With PBEsol ΔSCF on r2SCAN+rVV10 geometries, we obtain for a surface Hf atom (bonded to 3 O and 3 F, and to Cl of the adsorbate; 2.7 Å below the adsorbate-free surface's top heavy atom) beside reacted Si2Cl6 (split into Cl5FSi2 (with F from the slab, on Hf) and Cl (on Hf)) on amorphous HfO2 with 6.7 F per nm² (coverage 0.84 per nm²) (remark: its lab check passed, but had no case like this; one small patch, and a learned potential made the glass; the surface is metastable, as it has a lower form; its calibration, in a metal, may not carry over; other products may be lower; less sure for a transition metal in a compound) an E_B(Hf 4f7/2) (adsorbate-free surface E_vac = 0, calibrated to one experimental line) of 22.34 eV.